cubic MnFeRhGe (space group F-43m, No. 216) / r²SCAN / elastic stiffness coefficient c<sub>12</sub>: 110.3 GPa / elastic stiffness coefficient c<sub>44</sub>: 115.9 GPa / highest spin moment of any atom: 3.371 Bohr magnetons / atomic orbital magnetic moment (most magnetic element): 0.026 Bohr magnetons / Poisson's ratio (Voigt–Reuss–Hill average): 0.267 / aggregate compressional wave velocity V<sub>P</sub>: 5.018 km/s
tetragonal MnGa<sub>2</sub> (space group P4/mmm, No. 123) / GGA-PBEsol / elastic stiffness coefficient c<sub>12</sub>: -1.64 GPa / elastic stiffness coefficient c<sub>13</sub>: 62.89 GPa / elastic stiffness coefficient c<sub>33</sub>: 307.6 GPa / elastic stiffness coefficient c<sub>44</sub>: 77.92 GPa / highest spin moment of any atom: 1.444 Bohr magnetons / Poisson's ratio (Voigt–Reuss–Hill average): 0.235
cubic Fe<sub>3</sub>As (space group Pm-3m, No. 221) / SOGGA / elastic stiffness coefficient c<sub>12</sub>: 72.22 GPa / elastic stiffness coefficient c<sub>44</sub>: 40.68 GPa / highest spin moment of any atom: 2.049 Bohr magnetons / Poisson's ratio (Voigt–Reuss–Hill average): 0.399 / aggregate compressional wave velocity V<sub>P</sub>: 3.297 km/s / speed of sound (shear waves, polycrystal): 1.351 km/s
CoPtPd2 (space group I-4m2) / GGA-PBEsol / elastic stiffness coefficient c<sub>12</sub>: 197.8 GPa / elastic stiffness coefficient c<sub>13</sub>: 184.0 GPa / elastic stiffness coefficient c<sub>33</sub>: 309.7 GPa / elastic stiffness coefficient c<sub>44</sub>: 121.5 GPa / highest spin moment of any atom: 2.048 Bohr magnetons / Poisson's ratio (Voigt–Reuss–Hill average): 0.322